PET-MAD-S 1.6 (machine-learned potential) predicts that TiNbSi4 in #22 (remark: without LO-TO splitting) has a top zone-centre optical mode of 410 cm-1.

PBE gives ZnSiN2 in #156 (remark: without LO-TO splitting) a top zone-centre optical mode of 984 cm-1.

LDA gives NbSiC2 in #186 (remark: without LO-TO splitting) a top zone-centre optical mode of 724 cm-1.

MACE-MPA-0 (machine-learned potential) predicts that AuCu2Al in #47 (remark: without LO-TO splitting) has a top zone-centre optical mode of 253 cm-1.

PET-MAD-S 1.6 (machine-learned potential) predicts that AuCuSn8 in C222 (remark: without LO-TO splitting) has a top zone-centre optical mode of 152 cm-1.

PBEsol predicts that ScAlO3 in #161 (remark: without LO-TO splitting) has a top zone-centre optical mode of 698 cm-1.

EAM (force field) gives Fe2CoNi in #123 (remark: without LO-TO splitting) a top zone-centre optical mode of 297 cm-1.

PET-MAD-S 1.6 (machine-learned potential) gives Mo3WSi8 in Immm (remark: without LO-TO splitting) a top zone-centre optical mode of 432 cm-1.

MACE-MPA-0 (machine-learned potential) predicts that PtNiGeSi in P21/m (remark: without LO-TO splitting) has a top zone-centre optical mode of 327 cm-1.

EAM (force field) gives Cu3Al4 in #12 (remark: doubtful: it relaxed to a cell whose proportions differ from the given one's by over 8%; without LO-TO splitting) a top zone-centre optical mode of 374 cm-1.

PBEsol predicts that Ti4CoAlN2 in #187 (remark: without LO-TO splitting) has a top zone-centre optical mode of 598 cm-1.

PBE gives TiTaRuCo in #99 (remark: without LO-TO splitting) a top zone-centre optical mode of 289 cm-1.